First-principles data

1. bare Cu2O(111) surface, surface Cu atom (bonded to O; 1.0 Å below the adsorbate-free surface's top heavy atom; one of 3 alike) beside reacted SiH2(NHtBu)2 (split into C8H21N2Si (on Cu and O) and OH (with O from the slab, with no bond to the surface)), adsorbate coverage of 0.81 per nm²: HSE06 ΔSCF on r2SCAN+rVV10 geometries (remark: its lab check passed, but had no case like this; another termination may be more stable; the surface is metastable, as it has a lower form; includes a rearrangement of the slab; its calibration, in a metal, may not carry over; other products may be lower; less sure for a transition metal in a compound) core-level Cu 2p3/2 binding energy (from the vacuum level of the adsorbate-free surface, calibrated to one measured line) 937.69 eV
2. WC (tungsten carbide) (space group P-6m2), sulfur trapped by the tungsten vacancy, vacancy creation plus S insertion beside 2 C, H2S dissociating to supply S and give off H2, removed W at the pure element's chemical potential: r²SCAN (remark: not checked against measurements) solution energy (without zero-point energy) 7.11 eV, solution energy (with zero-point energy) 7.02 eV
3. silanol-terminated SiO2 (α-cristobalite, (101) face) with 4.9 single ≡Si–OH sites per nm², C atom (in a molecule with no bond to the surface; bonded to 3 H and N; one of 2 alike) of intact adsorbed Me2NNH2, adsorbate coverage of 0.61 per nm²: r2SCAN ΔSCF on r2SCAN+rVV10 geometries (remark: its lab check passed, but had no case like this) core-level C 1s binding energy (from the vacuum level of the adsorbate-free surface, calibrated to one measured line) 291.92 eV
4. coherent, periodic (001) multilayer of perovskite-phase BaTiO3 and BaZrO3, 2 and 2 cation planes in turn, stress-free, space group Pnc2, pseudocubic axes a ≤ b, single domain at 0 K and fixed strain: PBEsol (remark: the same calculation in r2SCAN+rVV10 missed its lab check; the cell is polar, so this may be a frozen ferroelectric's response) mean static permittivity 43.0, static permittivity normal to the layers 60.8, static permittivity along a 34.1, static permittivity along b 34.1, static permittivity along c 60.8
5. TiN (titanium nitride) (space group Fm-3m), close-packed step with a square microfacet (A-step) on the N termination of the (111) surface, no reconstruction, monolayer-high: PBEsol (remark: the same calculation in r2SCAN+rVV10 missed its lab check; the unreconstructed terrace may be unstable against steps) step formation energy per length (extrapolated to an isolated step from terraces 4.3 to 12.0 Å wide) -322.2 meV/Å
6. the reaction Al(CH3)2(Cp)* → Al(CH3)2* + (Cp)* on Al-terminated NiAl(100): harmonic transition-state theory on optB88-vdW//rev-vdW-DF2 (remark: the same calculation in rev-vdW-DF2 missed its lab check on barriers; an adsorbate's ring lies on the surface, and has nearly left its metal; no saddle was found on the path) log10 of the forward rate constant in s⁻¹ (200 °C) 12.3, log10 of the forward rate constant in s⁻¹ (300 °C) 12.8, log10 of the forward rate constant in s⁻¹ (400 °C) 13.1
7. reaction Ni(iPr-dad)* → Ni* + iPr-dad* on Ni/Si-terminated NiSi(010) (axes b < a < c), iPr-dad: 1,4-diisopropyl-1,4-diazabutadiene: harmonic transition-state theory on rev-vdW-DF2 (remark: this method missed its lab check on barriers) log10 of the backward rate constant in s⁻¹ (300 °C, per site at unit coverages) 7.8
8. clean (111) surface of platinum, reacted O3 (split into O2 (on Pt) and O (on Pt)), adsorbate coverage of 0.94 per nm²: r2SCAN on r2SCAN+rVV10 geometries (remark: other products may be lower) work function with the adsorbate 5.97 eV
9. dissociation of adsorbed HCOOH into adsorbed HCOO and H on the Ru(0001) surface precovered with 1.9 MeCp ligands per nm², surface cell area 1.59 nm²: RPBE//rev-vdW-DF2 (remark: not checked against measurements) reaction energy (each species adsorbed separately) -1.05 eV
10. IrAl (space group Pm-3m), Ar migration by the interstitial mechanism, under 1 bar of Ar, as if the solution stayed dilute and no compound formed: r2SCAN + harmonic transition-state theory (remark: not checked against measurements; the real crystal is probably full of vacancies, unlike this ideal one; the small cell strains the interstitial, raising its energy; the small cell strains the saddle, raising its energy) log10 of the permeability in atoms/(m s) (100 °C) -194.7, log10 of the permeability in atoms/(m s) (400 °C) -101.0, log10 of the permeability in atoms/(m s) (800 °C) -57.6
11. amorphous InGaO_x (In/Ga = 1/2), O atom (bonded to 1 In and 3 Ga; 2.75 Å from the defect) at an O vacancy (charge 0; the missing O was bonded to 3 In and 1 Ga; nearest metals In at 1.7 Å, Ga at 2.1 Å, In at 2.3 Å, In at 2.4 Å and Ga at 3.0 Å): r²SCAN (remark: not checked against measurements; a learned potential made the glass; with the core hole its sign may differ) initial-state O 1s binding-energy shift (relative to its element's mean in the defect-free film) 0.48 eV, initial-state O 1s binding-energy shift (relative to the same atom without the defect) 0.26 eV
12. dissociative ionization of gaseous Cr(CO)4(OH2) to Cr(CO)3(OH2)⁺ + CO + 2e⁻ by electron impact: B2GP-PLYP-D3(BJ)//ωB97X-D3(BJ) (remark: not checked against measurements; a ground state's spin is unsure) thermochemical threshold energy at 0 K 8.94 eV